Computed values

| Compound | Space group | Method | Result |
|---|---|---|---|
| Ag2PbBiF8 | P-1 | HSE | size of the largest magnetic moment inside any silver atomic sphere 0.34 μ_B |
| Li$_5$Cr$_2$V$_3$O$_{10}$ | #2 | r2SCAN+U | electron effective mass m$_e$* along the b direction 16 mₑ |
| Ca2AgAl7 | P-4m2 | r²SCAN | modulus of rigidity 37.9 GPa; Young modulus 95.0 GPa; Poisson's ratio 0.25; volumetric mass density 3.02 g/cm^3; K 63.5 GPa; Ranganathan–Ostoja-Starzewski anisotropy index 0.31 |
| Mg3RhIr2Sn3 | P-62m | r²SCAN | bare Drude plasma energy 4.37 eV; minimum unscreened plasma energy over polarizations 3.76 eV; lowest plasmon energy ħω_pl 16.58 eV; −ε′/ε″ (633 nm) 0.21; absorptance averaged over the solar spectrum in the opaque limit 41 %; visible light transmittance of a 10 nm film 36 % |
| Si(NH$_3$)$_2$F$_4$·2NH$_3$ | #64 | r2SCAN+rVV10 | Bader volume averaged over Si sites 2.5 Å3; Bader volume averaged over N sites 17.3 Å3; Bader volume averaged over H sites 3.3 Å3; Bader volume averaged over F sites 15.0 Å3 |
| Mg$_3$PtZn | #59 | r²SCAN | ħω_p 6.60 eV; RMS Fermi velocity 9.00 ×10⁵ m/s; product of resistivity and mean free path 10.7 ×10⁻¹⁶ Ω m²; lowest free-carrier plasma energy 6.18 eV; maximum plasma frequency 6.96 eV; ρ × λ (best axis) 9.62 ×10⁻¹⁶ Ω m² |
| Na3Cd2PdO6 | C2/m | HSE | calculated band gap in one spin channel 3.35 eV |
| MgFePt$_2$ | #123 | r²SCAN | Bader partial charge averaged over Mg sites 1.61 e; Bader partial charge averaged over Fe sites 0.89 e; Bader partial charge averaged over Pt sites -1.25 e |